Crystal; Space group; Functional; Surface energy [J/m²]
Hg7SrRb16F32(001) surface; P4/mmm, no. 123; r2SCAN meta-GGA; 0.2